Calculated properties

compound; space group; system; functional; remark; result
ordered Hf0.5Zr0.5O2; Pc; defect pair of F incorporated on the O sublattice and C incorporated on the O sublattice (FO–CO), polar orthorhombic phase, Hf and Zr in alternate (001) planes, charge -2, spin 1/2, on the O site with 1 Hf and 2 Zr at a mean 2.11 Å and the O site with 2 Hf and 2 Zr at a mean 2.19 Å, about C1 symmetry, nucleus: Hf with 7 O at 2.03 to 2.26 Å, 3.38 Å from the atom with the most spin; DD-PBE0 on HSE06 geometries; "hardly checked against measurements for such a metal; the isotropic part lacks core polarization"; "isotropic hyperfine coupling constant of ¹⁷⁷Hf 30.1 MHz; ¹⁷⁷Hf anisotropic hyperfine parameter b (A∥ = a + 2b) -0.88 MHz"
an extra F atom in amorphous Ta75Si25; -; in one cell, at the highest saddle of the easiest endless path, with nearby atoms Ta 2.08, Ta 2.11, Ta 2.16, Ta 2.63 Å away, without zero-point energy; PBEsol on rescaled r2SCAN geometries; "not checked against measurements; for H in metallic glasses such barriers are mostly above the measured ones; a learned potential made the glass"; "energy barrier to permeation per permeating atom measured from gas-phase F2 -0.51 eV; diffusion energy barrier 1.57 eV"
GaN(0001), with three Cl for every four top Ga atoms; -; one impact of a neutral 35 eV Ar atom, incident along the normal, aimed at a point 0.1 Å from the highest atom, which is Cl, on a line that passes 0.13 Å from Cl 2.1 Å above the top and 0.40 Å from Ga at the top, slab at 0 K; r2SCAN+rVV10 on r2SCAN geometries; "not checked against measurements; one trajectory, not a mean; too near zero to tell its sign"; total-energy difference, final state (relaxed slab, departed species at rest) minus initial state (undisturbed slab, free projectile) 0.00 eV
OH-terminated α-cristobalite SiO2(101) bearing 4.9 single Si–OH groups per square nanometer; -; "O atom (in C4H12NO3Si; bonded to 2 O) of the adsorbed product of the step O-SiH2(NEt2)* + O3 → O-SiH(NEt2)(OOOH)* (earlier: SiH2(NEt2)2 binds at O-H and loses NEt2 as HNEt2), adsorbate coverage of 0.61 per nm²"; r2SCAN+rVV10; the product may have lower forms; "min. O-O bond distance 1.40 Å; largest bond length d(O–O) 1.48 Å; vertical position with respect to the top non-H surface atom prior to adsorption 1.6 Å"
reorganized form of the bare monoclinic ZrO2 (001) facet after HF adsorption to a coverage of 16.8 nm⁻²; -; 1.07 nm^2 surface supercell; r2SCAN+rVV10; a rebuilt layer, which a real surface needn't reach; "mean Bader charge on the unmodified surface, lifted Zr bonded to 6 added F 2.59 e; mean Bader charge after the modification, lifted surface Zr bonded to 6 F of the added atoms 2.86 e; average length on the unmodified surface of the back bonds to O that stay intact, for surface Zr later lifted and bonded to 6 added F 1.961 Å; average length of the remaining back bonds to O on the modified surface, for lifted surface Zr binding 6 added F 2.252 Å"
ZrO2 in the polar orthorhombic phase (space group Pca2_1, No. 29) with uncompensated V_O on 3.12% of O sites; -; (001) film, 0% biaxial strain, Zr32O62 supercell, uniform polarization reversal via the tetragonal phase; r2SCAN meta-GGA; not checked against measurements; "switching barrier Eb 43.4 meV per formula unit; ΔE between final and initial polarization states, E_final − E_initial, with dopants kept on their original sites 0.1 meV per formula unit; ferroelectric polarization Ps along c, half of the total reversal 2P_s 53.7 μC/cm²"
Ti-O bond-breaking step in wet etching of TiO2 (modeled by the TiF3-OTi(OH)3 cluster) by liquid water; -; hydrolyzed in pure water, 3 more waters included explicitly; ωB97M-V/C-PCM//B3LYP-D4; "this method missed its lab check; the metal has fewer neighbors than in many solids, so may react far more easily than its film; the metal may hold too few waters; ωB97M-V's barriers on metals are below measured ones; forms with a further bridge, which can be much lower, were left out"; "Δ‡G at 25 °C (greatest increase from the reactants or any preceding local minimum) 53.2 kJ/mol; lg(k/s⁻¹) per bond from Eyring theory in pure H2O at 25 °C 3.5"
(CH3)3CNH2(ads) on Pt(111); -; -; detailed balance with unit sticking on optB88-vdW//rev-vdW-DF2; the same calculation in rev-vdW-DF2 missed its lab check on binding energies; "log10(k_des/s⁻¹) at 200 °C 1.0; log10(k_des/s⁻¹) at 300 °C 3.8; log10(k_des/s⁻¹) at 400 °C 5.7"
hexagonal La2O3; P-3m1; F on O's site next to Sr on La's site, charge +1, spin 1/2, on the O site with 6 La at a mean 2.73 Å, about C1 symmetry, nucleus: Sr with 6 O at 2.38 to 2.83 Å and 1 F at 2.82 Å, part of the defect, 2.83 Å from the atom with the most spin; r2SCAN on HSE06 geometries; a lower, rearranged state exists; "⁸⁷Sr quadrupole coupling e²Qq/h 54.9 MHz; spin density integrated over the atom's Voronoi cell -0.002 electrons"
the gas-phase abstraction Ru(CH2CHCHCH2)(PhEt) + O → Ru(cyclo[C(CHCH3)CHCHCHCHCH])(CH2CHCHCH2) + OH; -; PhEt: ethylbenzene; transition-state theory with Eckart tunneling on ωB97M-V//ωB97X-D3(BJ) (ωB97X-V for some structures); "not checked against measurements; in ωB97M-V at 300 °C it's limited by collisions, so only an upper bound; overstated, as the saddle lies below the reactants; the pair may be trapped as a complex"; "log10 of the per-collision reaction probability at 100 °C in the high-pressure limit 0.0; log10 of the per-collision reaction probability at 200 °C in the high-pressure limit 0.0; log10 of the per-collision reaction probability at 300 °C in the high-pressure limit 0.0; log10 of the per-collision reaction probability at 400 °C in the high-pressure limit 0.0"
polar orthorhombic (Pca21) Hf0.75Zr0.25O2 with Mg on 6.25% of the cation sites and compensating vacancies on 3.12% of the O sites; -; stress-free, one quasi-random Hf23Zr7Mg2O62 cell, uniform polarization reversal through the tetragonal structure; DFT-LDA; "the same calculation in r2SCAN+rVV10 missed its lab check; real films switch at far lower fields"; "intrinsic coercive field from the maximum slope of the switching path, forward 10.3 MV/cm; intrinsic coercive field from the maximum slope of the switching path, backward 9.7 MV/cm"
silicon-I; -; defect pair of interstitial Ni and substitutional Bi (Ni_{i}–Bi_{Si}), net magnetization 0 μB (q = +1), 1 μB (q = 0); HSE06 hybrid DFT; "the pair isn't bound at some charges; such values missed their lab check"; "emission FWHM at 0 K for electron capture in charge state +1 0.05 eV; emission linewidth at 0 K for hole capture by the 0 charge state 0.06 eV"
reaction Ir(C2H4)2(acac)(g) + 14 HCOOH(g) → Ir(s) + 23 CO(g) + 29/2 H2(g) + 7 H2O(g); -; acac: acetylacetonate; ωB97M-V with measured sublimation enthalpies; this method missed its lab check; heat of reaction at 298 K (ΔH) 14.75 eV
Be at the Cu Σ3 (111)[1-10] symmetric tilt GB (fcc); -; 0.66 nm² per solute atom; r2SCAN meta-GGA; only its sign was checked against measurements; "Rice-Wang strengthening energy per solute atom (positive = strengthening, negative = embrittling), solute left at its as-cleaved site 0.11 eV; ΔW_sep (solute at its as-cleaved surface site) 0.03 J m⁻²"
hydroxylated monoclinic HfO2(-111), with 2.3 terminal OH and 2.3 bridging OH per nm²; -; "reaction O-H* + O-GaMe2* → (O)2GaMe* + CH4 (later ligand exchange; following O-H* + GaMe3 → O-GaMe2* + CH4; the grafted Ga is bonded to one O and one OH of the surface), 1.31 nm² cell"; r2SCAN+rVV10; -; "highest occupied level of the slab relative to the vacuum level after the reaction and removal of any gaseous product -6.39 eV; energy of the slab's lowest unoccupied state relative to the vacuum level after reaction and removal of any gas-phase product -1.95 eV; net change over the step in the simulation cell's out-of-plane dipole (positive outwards, initial surface to final surface, any gas-phase product removed) 0.13 e Å"
amorphous Ga-Zn oxide (Ga:Zn = 5:1); -; "Ga atom (bonded to 4 O; 3.76 Å from the defect) at interstitial H (charge -1; as a hydroxyl; nearest metals Ga at 2.4 Å, Ga at 2.5 Å, Ga at 2.6 Å, Ga at 2.6 Å and Ga at 2.9 Å)"; LAK on r2SCAN geometries; "such values missed their lab check; a learned potential made the glass; metals trap two of the electrons; includes a lasting rearrangement of the glass"; ⁷¹Ga C_Q 16.1 MHz